Computed values

[PBEsol on HSE06 geometries] diamond cubic Si (space group Fd-3m), Au on Si's site next to interstitial C, charge -2, spin 1/2, about Cs symmetry, nucleus: Si with 4 Si at 2.33 to 2.37 Å, 3.29 Å from the atom with the most spin, mean of 2 alike (remark: another electronic state than HSE06's): net spin on the atom (in its Voronoi cell) = 0.014 electrons